DFT results

Compound	Space group	Case	Theory	ΔEf [eV]
Ti4CuAl5	P3m1	neutral Al vacancy (site 4 of 5), 40-atom cell, from the pure elements	MACE-MPA-0 (machine-learned potential)	1.81
Hg4ZnSe2Te3	Cm	neutral missing Te atom (VTe) (site 3 of 3), relative to the pure elements, supercell of 30 atoms	DFT-PBEsol	1.59
zinc selenide	R3m	neutral missing Se atom (VSe) (site 4 of 4), 32-atom supercell, Se-rich conditions	PET-OMat-S (machine-learned potential)	3.35
Pd2Au5Ag	Pbam	neutral missing Au atom (VAu) (site 2 of 3), relative to the pure elements, supercell of 32 atoms	DFT-PBEsol	1.28